First-principles data

formula  symmetry  case  functional  result
Mn6N  P-31m  +1.6% biaxial strain in the (0001) plane, other dimensions held  r2SCAN+rVV10  calculated band gap 0.0 eV
ordered Cs0.5Na0.5InBr2  P2/m, monoclinic  -  HSE06  lowest optical phonon at the zone centre (negative if imaginary) -43.25 cm⁻¹
BaIr2Co  R3m  -  PBEsol  density of states within about 0.2 eV of the Fermi level 0.907 states/eV per atom; mean Fermi velocity 2.691 10⁵ m/s; spin polarisation near the Fermi level -9.47 %; shear modulus (Hill average) 43.17 GPa; Young's modulus (Hill average) 113.9 GPa; elastic constant C11 290.7 GPa
Zn3Te2Se  Immm  -  r2SCAN  calculated band gap 0.0 eV